[PBEsol] MgO [Fm-3m], interstitial Ni, neutral: Ni–O distance to the 2 nearest O neighbors = 1.79 angstrom, Ni–Mg distance to the 2 nearest Mg neighbors = 2.05 angstrom, d(Ni–Mg) for the 3rd nearest Mg atom = 2.42 angstrom
[PBEsol] beta-gallium oxide, substitutional Ni impurity at the Ga site (Ni(Ga)), octahedral Ga site, charge -1, 2 unpaired electrons: d(Ni–O) to the closest O atom = 1.99 angstrom, radial force constant of the shortest Ni–O pair = 4.8 eV/Å², 2nd to 3rd shortest Ni–O interatomic distance = 2.03 angstrom, radial force constant kr between Ni and each of the 2nd to 3rd closest neighbouring O atoms = 3.9 eV/Å², 4th shortest Ni–O interatomic distance = 2.04 angstrom, spring constant along the line from nickel to the 4th closest oxygen atom = 3.3 eV/Å²